{"compound": "CdGeN2(1 1 0) surface", "space_group": "I-42d, #122", "system": "8.6 Å thick film", "method": "vdW-DF-C09", "remark": "doubtful: it includes the strain energy of another functional's geometry", "specific surface energy [J m⁻²]": 1.87}